Calculated properties

TiSi (space group Cmmm), neutral Ti-on-Si antisite, 32-atom cell by DFT (LDA) => density of states N(E) averaged over approximately E<sub>F</sub> ± 0.4 eV 0.656 states/eV per atom
Zr<sub>2</sub>N (zirconium nitride) (space group P4<sub>2</sub>/mnm, tetragonal), O incorporated on the N sublattice, with 25% oxygen by r2SCAN+rVV10 => density of states N(E) averaged over approximately E<sub>F</sub> ± 0.4 eV 0.446 states/eV per atom
Hf<sub>3</sub>TiC<sub>4</sub> (hafnium titanium carbide) (space group Cmmm, orthorhombic), Nb incorporated on the Hf sublattice (site 2 of 2), with 16.7% niobium by optB88-vdW => density of states N(E) averaged over approximately E<sub>F</sub> ± 0.4 eV 0.181 states/eV per atom
HfNbC<sub>2</sub> (hafnium niobium carbide) (space group P4/mmm, tetragonal), Ti incorporated on the Hf sublattice, 1 out of 8 by DFT-PBEsol => density of states N(E) averaged over approximately E<sub>F</sub> ± 0.4 eV 0.281 states/eV per atom
ZrTi<sub>3</sub>Si<sub>8</sub> (zirconium titanium silicide) (space group Amm2, orthorhombic) by DFT (LDA) => density of states N(E) averaged over approximately E<sub>F</sub> ± 0.4 eV 0.293 states/eV per atom
ScTiN<sub>2</sub> (scandium titanium nitride) (space group Pmmn, orthorhombic), In incorporated on the Ti sublattice, 1 out of 8 by DFT-PBE => density of states N(E) averaged over approximately E<sub>F</sub> ± 0.4 eV 0.280 states/eV per atom
Ta-Nb-Ru compound TaNbRu<sub>2</sub> (space group P4/mmm, tetragonal), W incorporated on the Ta sublattice, biaxial ε<sub>∥</sub> = -0.8% on (001), 12.5% W by vdW-DF-C09 => density of states N(E) averaged over approximately E<sub>F</sub> ± 0.4 eV 0.854 states/eV per atom
Mo4S4SeTe3 (space group P3m1), neutral Li interstitial, 36-atom cell by DFT (LDA) (remark: doubtful) => density of states N(E) averaged over approximately E<sub>F</sub> ± 0.4 eV 0.159 states/eV per atom
Nb<sub>2</sub>WMoS<sub>8</sub> (niobium tungsten molybdenum sulfide) (space group P3m1, trigonal), Ta incorporated on the Nb sublattice (site 1 of 2), with 12.5% tantalum by PBE+D3(BJ) => density of states N(E) averaged over approximately E<sub>F</sub> ± 0.4 eV 0.347 states/eV per atom
HfZrN<sub>2</sub> (hafnium zirconium nitride) (space group I4<sub>1</sub>/amd, tetragonal), neutral missing N atom, 32-atom simulation cell by DFT-PBEsol => density of states N(E) averaged over approximately E<sub>F</sub> ± 0.4 eV 0.317 states/eV per atom
Au, substitutional In impurity, with 3.7% indium by DFT (LDA) (remark: doubtful: the k-mesh, or the interpolation on it, may be too coarse) => density of states N(E) averaged over approximately E<sub>F</sub> ± 0.4 eV 0.320 states/eV per atom
ZrTiSi2 (space group Pmc21) by rSCAN => density of states N(E) averaged over approximately E<sub>F</sub> ± 0.4 eV 0.346 states/eV per atom
Ti (space group P6/mmm, hexagonal), substitutional Sc impurity (11-fold site), with 11.1% scandium by DFT-r2SCAN => density of states N(E) averaged over approximately E<sub>F</sub> ± 0.4 eV 1.031 states/eV per atom
Hf5CN4 (space group R-3m) by DFT-r2SCAN => density of states N(E) averaged over approximately E<sub>F</sub> ± 0.4 eV 0.271 states/eV per atom
LiCdC<sub>12</sub> (lithium cadmium carbide) (space group P6/mmm, hexagonal) by GFN1-xTB (tight binding) => density of states N(E) averaged over approximately E<sub>F</sub> ± 0.4 eV 0.111 states/eV per atom
Li-Ga compound Li<sub>2</sub>Ga (space group Cmcm, orthorhombic), Hg incorporated on the Ga sublattice, 1 out of 12 by DFT-PBEsol => density of states N(E) averaged over approximately E<sub>F</sub> ± 0.4 eV 0.263 states/eV per atom